Simulation summary

Experimentally, unstrained In2S3 (β, I41/amd) has a smallest direct gap of 2.03 eV (300 K, optical). When γ-indium sulfide (+2% biaxial strain in the (0001) plane) is calculated with PBEsol, the computed E_g^dir is 0.948 eV.

Experimentally, unstrained Tl3AsSe3 (R3m) has a band gap of 1.3 eV. When thallium arsenic selenide in #160 (on the lattice of Tl3AsS3) is calculated with HSE06, the computed E_g^dir is 0.853 eV.